DFT results

| Crystal | Symmetry | Functional | Average electron effective mass [m₀] |
|---|---|---|---|
| Ca₆Si₂O | P2₁/c | r2SCAN | 0.49 |
| CuP₄Se₃Cl | P2₁/c | r2SCAN+rVV10 | 3.90 |
| CuNiF₄ | P2₁/c | r2SCAN+U | 8.90 |
| TlBrO4 | Pnma | r2SCAN | 1.30 |
| Ag₂ZnScF₇ | Imm2 | r2SCAN | 0.59 |
| TlGa2UBr8 | P2/m | r2SCAN+rVV10 | 17.00 |
| Rb₄AgAuP₂ | C2/m | r2SCAN+rVV10 | 0.37 |
| Sr₂CeZnS₅ | Cmc2₁ | r2SCAN | 37.00 |
| Fr₂Na₃Br₅ | C2/m | r2SCAN+rVV10 | 0.34 |
| RbPm(SeO₄)₂ | P3̄ | r2SCAN | 0.62 |
| Eu₂Sn₂O₇ pyrochlore | - | r2SCAN | 6.00 |
| K₂U(PO₄)₂ | P3̄ | r2SCAN+U | 14.00 |
| CaGdCuSeS2 | Cmcm | r2SCAN | 0.83 |
| Cs₂Hg₂F₇ | P1̄ | r2SCAN | 8.60 |
| TlHoTe₂ | R3̄m | r2SCAN+rVV10 | 0.55 |
| C5H7N3 | P212121 | r2SCAN+rVV10 | 4.00 |
| C₁₀H₆I₂ | Cc | r2SCAN+rVV10 | 2.30 |
| CsDy(SeO4)2 | P-3 | r2SCAN | 0.63 |
| BaCaPBr | R3m | r2SCAN+rVV10 | 0.50 |
| C9H10O4 | P1 | r2SCAN+rVV10 | 3.50 |
| Nb₃SeBr₆Cl | P3m1 | r2SCAN+rVV10 | 3.00 |
| C₁₂H₈AgF₆N₆P | P1̄ | r2SCAN+rVV10 | 2.00 |
| Ba₂Ti₃Se₈ | C2/m | r2SCAN+rVV10 | 1.40 |
| Mg₂MnF₆ | P4₂/mnm | r2SCAN+U | 0.54 |